First-principles data

Compound  System  Theory  H-N bond distance (bond that forms during the reaction) [angstrom]  Mayer bond order for the hydrogen–nitrogen bond established in the course of the reaction
reactant complex of the gas-phase protolysis Cu(iPr-amd) + CH3CH(CH3)OH → Cu(CH3CH(CH3)O) + HiPr-amd  singlet; HiPr-amd: N,N'-diisopropylacetamidine, iPr-amd: N,N'-diisopropylacetamidinate  ωB97X-D3(BJ)  1.59  0.22